DFT results

Task: estimate the GGA-PBEsol result for neutral V(Mg) in trigonal ordered Mg₀.₂₅Cd₀.₅Hg₀.₂₅S (P3m1, No. 156) (32-atom cell) (remark: doubtful: the moment doesn't fit the electron count, so bands are partly filled on this k-mesh).
Answer: total spin moment per cell 1.447 Bohr magnetons and maximum local spin moment 0.199 Bohr magnetons

Task: estimate the r2SCAN meta-GGA result for a neutral Mn-on-As antisite in CaMn2NAs (Cmcm) (30-atom cell) (remark: doubtful: the moment doesn't fit the electron count, so bands are partly filled on this k-mesh).
Answer: total spin moment per cell 5.805 Bohr magnetons and maximum local spin moment 3.758 Bohr magnetons

Task: estimate the r2SCAN+D3(BJ) result for Se(Br) (site 2 of 3) in orthorhombic ordered Cs₀.₂₅Rb₀.₂₅Li₀.₅Br (Amm2, No. 38) (1 in 16).
Answer: total spin moment per cell 1 Bohr magnetons and maximum local spin moment 0.627 Bohr magnetons

Task: estimate the DFT-LDA result for Mn(Ga) (3-fold site) in tetragonal iron trigallide (P4₂/mnm, No. 136) (1 in 24).
Answer: total spin moment per cell 4 Bohr magnetons and maximum local spin moment 3.455 Bohr magnetons

Q: What does r2SCAN meta-GGA give for neutral V(Mn) in trigonal SnMn₂F₆ (P-31m, No. 162) (27-atom cell)?
A: The total spin moment per cell is 25 Bohr magnetons and the maximum local spin moment is 4.354 Bohr magnetons.

Task: estimate the DFT-LDA result for a neutral Mn interstitial in Cs2Mn3Se4 (Ibam) (36-atom cell) (remark: not the ground state).
Answer: total spin moment per cell 63 Bohr magnetons and maximum local spin moment 4.716 Bohr magnetons

Q: What does GGA-PBEsol give for Bi(Ti) in rhombohedral TiCr₂NiO₆ (R3, No. 146) (1 in 4)?
A: The total spin moment per cell is 15 Bohr magnetons and the maximum local spin moment is 2.386 Bohr magnetons.

Q: What does r2SCAN+D3(BJ)-ATM give for Bi(Se) (next to 3 Cd and 1 Ga) in monoclinic GaCd₂AgS₂Se₂ (Cm, No. 8) (1 in 8) (remark: doubtful: the moment doesn't fit the electron count, so bands are partly filled on this k-mesh)?
A: The total spin moment per cell is 0.765 Bohr magnetons and the maximum local spin moment is 0.205 Bohr magnetons.